First-principles data

| Formula | Symmetry | Functional | Remark | Hole conductivity effective mass (directional harmonic mean) [m₀] |
|---|---|---|---|---|
| SrCaSn2O6 | I-42m | DFT (PBE) | doubtful | 1.655 |